First-principles data

Task: estimate the r2SCAN meta-GGA result for the (211) surface of Nb6GeSb [Pm-3].
Answer: work function φ 3.8 eV

Task: estimate the r2SCAN meta-GGA result for a (100)-oriented Fe5Ir surface [#65].
Answer: work function φ 4.9 eV

Task: estimate the r2SCAN meta-GGA result for the (111) surface of Fe3Pt4Al [Pmmm].
Answer: work function φ 4.7 eV

Task: estimate the r2SCAN meta-GGA result for the (010) surface of CaNiGa4 [Cmcm] (no spin).
Answer: work function φ 4.2 eV

Q: What does r2SCAN meta-GGA give for a (001)-oriented La2AgN surface [#63]?
A: The work function φ is 2.7 eV.

Task: estimate the r2SCAN meta-GGA result for a (10-12)-oriented Ti4GaC3 surface [#194].
Answer: work function φ 3.5 eV

Task: estimate the r2SCAN meta-GGA result for a (101)-oriented RhIr4 surface [#87].
Answer: work function φ 4.9 eV

Q: What does r2SCAN meta-GGA give for a (211)-oriented TaNb6Au surface [#200]?
A: The work function φ is 3.9 eV.

Task: estimate the r2SCAN meta-GGA result for a (114)-oriented Cu4Au3Al surface [#71].
Answer: work function φ 4.9 eV

Task: estimate the r2SCAN meta-GGA result for a (116)-oriented ScPd7Si2 surface [#139].
Answer: work function φ 4.7 eV

Q: What does r2SCAN meta-GGA give for the (210) surface of Ti3Pd [Pm-3n]?
A: The work function φ is 3.9 eV.

Task: estimate the r2SCAN meta-GGA result for the (21-30) surface of Ti2IrAl3 [P63/mmc].
Answer: work function φ 4.0 eV